[PBEsol] Sr5Bi2O2 [P4/mmm], F_{O} center, 1 in every 8 substituted (remark: doubtful): theoretical widest band gap in the vicinity of the Fermi level = 0.585 eV
[r²SCAN-L] Pb8SSe6Te [Cmmm], neutral V_{Se} center (site 2 of 2), supercell size: 32 atoms, reference: pure elements (remark: doubtful: it includes the strain energy of another functional's geometry): defect formation energy = 2.49 eV
[r2SCAN] ScZnSn [Pnma], (010)-oriented surface, slab thickness = 8.6 Å: density of states within about 0.2 eV of the Fermi energy = 0.575 states/eV per atom
[PBEsol] NbNiAs, thin (100)-oriented layer, around 9 angstroms thick, outermost arsenic swapped out for antimony: mean nearest-neighbour (NN) spacing = 2.425 Å, vertical distance between the top and bottom atoms = 9.729 Å, distance from a substituted site to the nearest host atom in the film = 2.474 Å
[PET-OMAD-S+D3(BJ) (machine-learned potential)] GaAlSeS [P3m1]: incompressibility = 41 GPa
[LAK] AuB [Fmmm]: theoretical E_gap = 0.00 eV
[PBEsol] Pb2Sn2S3Se [P4mm]: theoretical E_gap (HOMO-LUMO) = 0.015 eV
[PET-MAD-S 1.6+D3(BJ) (machine-learned potential)] CsK2At3 [P-3m1]: incompressibility = 11 GPa
[PBEsol] Y8SiAs4S3 [R-3m], Sb_{As} center (site 1 of 2), 1 in every 8 substituted: substitution energy = 1.12 eV
[HSE12s] SrAgAl3Ga3 [P4mm]: density of states within about 0.4 eV of the Fermi energy = 0.248 states/eV per atom, ΔE_mix vs. P4/mmm SrAgAl6 and P4/mmm SrAgGa6 = -17.13 meV/atom
[PBEsol] Rb2AlInBi2H2 [Pm]: ΔE_mix vs. P3m1 RbInBiH and P3m1 RbAlBiH = 1.483 meV/atom
[r²SCAN+D3(BJ)] Rb2PdH4 [P42/mnm], (100) surface, 14.5 Å film: IP = 4.55 eV